Simulation summary

Compound  System  Method  Remark  Result
Zn substituting for Ni at the Σ3 (112)[1-10] symmetric tilt grain boundary in CsCl-type NiAl  2.49 solute atoms per nm²  r2SCAN + Landauer transport  this method missed its lab check on pure metals' clean boundaries; may not be converged  increase in resistance-area product over the clean boundary 0.033 fΩ m²; areal resistance 0.324 fΩ m²; mean electron reflectance 25.3 %; ballistic Landauer conductance per unit area 0.7815 ×10¹⁵ S/m²
fcc Cu asymmetric Σ75 grain boundary (3 -4 0)/(2 -11 10) (52.2°) with interstitial O  MLIP stability rank 69/96 (rank 1 most stable), solute coverage 1.04 atoms/nm²  LAK + Landauer transport  the same calculation in r2SCAN missed its lab check on pure metals' clean boundaries; it moved off that site as it relaxed  increase in resistance-area product over the clean boundary 0.145 fΩ m²; areal resistance 0.347 fΩ m²; mean electron reflectance 28.8 %; ballistic Landauer conductance per unit area 0.8302 ×10¹⁵ S/m²
Mo at the (10-11)[1-210] symmetric tilt grain boundary in hcp Ru  replacing Ru, 7.6 solute atoms per nm²  LAK + Landauer transport  the same calculation in r2SCAN missed its lab check on pure metals' clean boundaries; may not be converged  increase in resistance-area product over the clean boundary 0.163 fΩ m²; areal resistance 0.451 fΩ m²; mean electron reflectance 42.3 %; ballistic Landauer conductance per unit area 0.9388 ×10¹⁵ S/m²
bcc-Mo bicrystal, asymmetric Σ23 (5 -14 3)/(-5 -13 6), 40.5°, with O interstitial at the boundary  MLIP stability rank 17/86 (rank 1 most stable), solute coverage 0.66 atoms/nm²  LAK + Landauer transport  the same calculation in r2SCAN missed its lab check on pure metals' clean boundaries  increase in resistance-area product over the clean boundary 0.048 fΩ m²; areal resistance 1.02 fΩ m²; average electron reflection coefficient, incident from the (5 -14 3) grain 54.9 %; average electron reflection coefficient, incident from the (-5 -13 6) grain 54.2 %; ballistic Landauer conductance per unit area 0.5330 ×10¹⁵ S/m²
Ni_Ru at the Σ5(310)[001] STGB in RuAl (CsCl structure)  solute coverage 3.55 atoms/nm²  PBEsol + Landauer transport  the same calculation in r2SCAN missed its lab check on pure metals' clean boundaries; the solute hardly binds there; the solute's site lies off the boundary plane; may not be converged  increase in resistance-area product over the clean boundary 0.090 fΩ m²; areal resistance 2.33 fΩ m²; mean electron reflectance 75.4 %; ballistic Landauer conductance per unit area 0.3232 ×10¹⁵ S/m²
fluorine-containing Σ = 5 (001) twist boundary in face-centred cubic Rh  replacing Rh, 2.77 solute atoms per nm²  LAK + Landauer transport  the same calculation in r2SCAN missed its lab check on pure metals' clean boundaries; the solute changed the boundary's structure; may not be converged  increase in resistance-area product over the clean boundary 0.11 fΩ m²; areal resistance 0.485 fΩ m²; mean electron reflectance 53.8 %; ballistic Landauer conductance per unit area 1.108 ×10¹⁵ S/m²
Ru substituting for Al at the (101)[010] symmetric tilt grain boundary in θ-CuAl2  4.34 solute atoms per nm²  r2SCAN + Landauer transport  this method missed its lab check on pure metals' clean boundaries; a lower structure of the clean boundary exists; may not be converged  increase in resistance-area product over the clean boundary 0.676 fΩ m²; areal resistance 1.34 fΩ m²; mean electron reflectance 56.8 %; ballistic Landauer conductance per unit area 0.4220 ×10¹⁵ S/m²
interstitial H at the Σ3 (112)[1-10] symmetric tilt grain boundary in fluorite CoSi2  solute coverage 0.96 atoms/nm²  PBEsol + Landauer transport  the same calculation in r2SCAN missed its lab check on pure metals' clean boundaries; may not be converged  increase in resistance-area product over the clean boundary -0.1 fΩ m²; areal resistance 1.51 fΩ m²; mean electron reflectance 55.2 %; ballistic Landauer conductance per unit area 0.3661 ×10¹⁵ S/m²
O_i at the (011) twin boundary in NiSi (MnP structure)  solute coverage 3.01 atoms/nm²  r2SCAN + Landauer transport  this method missed its lab check on pure metals' clean boundaries; may not be converged  increase in resistance-area product over the clean boundary -0.030 fΩ m²; areal resistance 1.81 fΩ m²; mean electron reflectance 50.5 %; ballistic Landauer conductance per unit area 0.2790 ×10¹⁵ S/m²
interstitial N at the Σ11 (113)[1-10] symmetric tilt grain boundary in L12 Al3Sc  solute coverage 0.9 atoms/nm²  r2SCAN + Landauer transport  this method missed its lab check on pure metals' clean boundaries; may not be converged  increase in resistance-area product over the clean boundary 0.13 fΩ m²; areal resistance 1.87 fΩ m²; mean electron reflectance 51.7 %; ballistic Landauer conductance per unit area 0.2764 ×10¹⁵ S/m²
Mo at the Σ5 (310)[001] symmetric tilt grain boundary in fcc Ir  substituting for Ir, 1.07 solute atoms per nm²  r2SCAN + Landauer transport  this method missed its lab check on pure metals' clean boundaries; may not be converged  increase in resistance-area product over the clean boundary 0.042 fΩ m²; areal resistance 0.831 fΩ m²; mean electron reflectance 62.9 %; ballistic Landauer conductance per unit area 0.7576 ×10¹⁵ S/m²
S substitutionals on Si sites at the (011) TB in C54 TiSi2  solute density 0.88 per nm², axis labels chosen so that a < b < c  r2SCAN + Landauer transport  this method missed its lab check on pure metals' clean boundaries; the solute hardly binds there; the solute's site lies off the boundary plane; may not be converged  increase in resistance-area product over the clean boundary 0.079 fΩ m²; areal resistance 0.905 fΩ m²; mean electron reflectance 35.7 %; ballistic Landauer conductance per unit area 0.3938 ×10¹⁵ S/m²